r2SCAN+rVV10 run on Sc5GeTe4 in R-3m finished: volume per atom = 24 Å³/atom